DFT results

formula	system	theory	zero phonon line (hole capture at charge -1) [eV]	relaxation energy (hole capture at charge -1) [eV]	mean phonon energy (hole capture at charge -1) [meV]	classical barrier to nonradiative capture (hole capture at charge -1) [eV]	emission peak if radiative (hole capture at charge -1) [eV]	emission width at 300 K (hole capture at charge -1) [eV]
2H-MoS$_2$	Ir dopant on a Mo site	r2SCAN+rVV10 with HSE06 band edges	0.83	0.18	20	0.57	0.65	0.24